At the LAK on r2SCAN geometries level, an O atom (neighbours In at 2.03 Å (which has 5 O), In at 2.07 Å (5 O), In at 2.10 Å (6 O); 2.58 Å from the defect) at an O vacancy holding one H (charge +1; as H on metal; the missing O was bonded to 1 In and 3 Zn; nearest metals Zn at 1.9 Å, Zn at 2.3 Å, In at 2.6 Å, Zn at 2.9 Å and Ga at 3.2 Å) in amorphous InGaZnO4 (cooled at 270 K/ps) (remark: such values missed their lab check; a learned potential made the glass; includes a lasting rearrangement of the glass) shows a C_Q (e²qQ/h) of ¹⁷O of 4.75 MHz and an EFG asymmetry parameter η of 0.32.